DFT results

At the r2SCAN+rVV10 level, BiCrTe2 (#166) shows a principal component of the electric field gradient at the bismuth site of 59.6 ×10²¹ V/m², an EFG asymmetry parameter η at the Bi site of 0.00, an absolute value of eQV_zz/h at the bismuth nucleus of 608 MHz, a Bi NQR frequency ν_NQR (highest line) of 101 MHz, a principal component of the electric field gradient at the chromium site of 0.87 ×10²¹ V/m² and an EFG asymmetry parameter η at the Cr site of 0.00.

At the r2SCAN meta-GGA level, PtScSn (#189) shows a principal component of the electric field gradient at the scandium site of -1.62 ×10²¹ V/m², an EFG asymmetry parameter η at the Sc site of 0.38, an absolute value of eQV_zz/h at the scandium nucleus of 8.59 MHz, a Sc NQR frequency ν_NQR (highest line) of 1.81 MHz, a principal component of the electric field gradient at the tin site of -8.12 ×10²¹ V/m² and an EFG asymmetry parameter η at the Sn site of 0.54.

According to r2SCAN meta-GGA, CuLa2PuS5 (#36) has a principal component of the electric field gradient at the copper site of 4.17 ×10²¹ V/m², an EFG asymmetry parameter η at the Cu site of 0.03, an absolute value of eQV_zz/h at the copper nucleus of 22.2 MHz and a Cu NQR frequency ν_NQR (highest line) of 11.1 MHz.

At the r2SCAN+rVV10 level, BaPdSb2Zn (#129) shows a principal component of the electric field gradient at the barium site of 4.12 ×10²¹ V/m², an EFG asymmetry parameter η at the Ba site of 0.00, an absolute value of eQV_zz/h at the barium nucleus of 23.5 MHz, a Ba NQR frequency ν_NQR (highest line) of 11.8 MHz, a principal component of the electric field gradient at the palladium site of -2.99 ×10²¹ V/m² and an EFG asymmetry parameter η at the Pd site of 0.00.

At the r2SCAN+U level, TlSrPuBr6 (P-31c) shows a principal component of the electric field gradient at the bromine site of -8.80 ×10²¹ V/m², an EFG asymmetry parameter η at the Br site of 0.77, an absolute value of eQV_zz/h at the bromine nucleus of 65.7 MHz and a Br NQR frequency ν_NQR (highest line) of 35.9 MHz.

At the r2SCAN meta-GGA level, Al2Au4Y3 (#12) shows a principal component of the electric field gradient at the aluminum site of 3.17 ×10²¹ V/m², an EFG asymmetry parameter η at the Al site of 0.41, an absolute value of eQV_zz/h at the aluminum nucleus of 11.2 MHz and an Al NQR frequency ν_NQR (highest line) of 3.27 MHz.

According to r2SCAN meta-GGA, CuF6FrGa (#74) has a principal component of the electric field gradient at the gallium site of 5.56 ×10²¹ V/m², an EFG asymmetry parameter η at the Ga site of 0.04, an absolute value of eQV_zz/h at the gallium nucleus of 23.0 MHz and a Ga NQR frequency ν_NQR (highest line) of 11.5 MHz.

According to r2SCAN+rVV10, NiP2S6 (#5) has a principal component of the electric field gradient at the nickel site of 2.91 ×10²¹ V/m², an EFG asymmetry parameter η at the Ni site of 0.08, an absolute value of eQV_zz/h at the nickel nucleus of 11.4 MHz, a Ni NQR frequency ν_NQR (highest line) of 5.71 MHz, a principal component of the electric field gradient at the phosphorus site of -1.28 ×10²¹ V/m² and an EFG asymmetry parameter η at the P site of 0.18.